Computed values

## Be₂Zn₃CdSe₄Te₂ in P1, no. 1
r2SCAN results
formation energy per atom: -0.71 eV/atom

## Pt3Au6Zn2Hg in Cmm2
PET-OMat-S (machine-learned potential) results
formation energy per atom: -0.12 eV/atom